Computed values

ZnGa₂GeN₄ (P-42m, No. 111), temperature: 300; Boltzmann equation in PET-MAD, on a structure that the potential relaxed and DFT didn't; mean LTC at 300 K (phonon Boltzmann equation, machine-learned force field): 93.60 W/m-K; maximum directional lattice thermal conductivity κ_lat at T = 300 K (BTE with MLIP force constants): 95.19 W/m-K; smallest eigenvalue of κ_lat (ML potential, phonon BTE, T = 300 K): 92.81 W/m-K; ratio of largest to smallest principal lattice thermal conductivity at 300 K from the phonon Boltzmann equation with a machine-learnt potential: 1.03; isotopically pure mean κL at 300 K (MLIP, BTE): 111.25 W/m-K; average fractional linewidth Γ/ω at T = 300 K from the phonon BTE with an ML potential: 0.26 %